First-principles data

CdSiSeTe2, 2D sheet, two layers, parallel, Te over Si; DFT-LDA (remark: doubtful); DOS within ~0.2 eV of E_F 0.385 states/eV per atom
PtSSe, 2D sheet, two layers, parallel, S over Pt; PBE+D3(BJ); bilayer binding energy 0.436 J m⁻²
GaAlSbAs (Pm), 3 + 3 superlattice; PET-OMAD-S (machine-learned potential); mean atomic volume 26 A^3/atom
ordered Cd0.75Zn0.25S0.5Te0.5 (Pm, No. 6); PET-MAD-S 1.6 (machine-learned potential); arithmetic mean of the Voigt and Reuss shear moduli 16.50 GPa; VRH Young's modulus 44.31 GPa; ω_max(Γ) of the simulation cell 267.8 1/cm; ν (Hill average) 0.343; isotropic aggregate V_P 3.617 km s⁻¹; transverse sound velocity v_t of the polycrystalline aggregate 1.768 km s⁻¹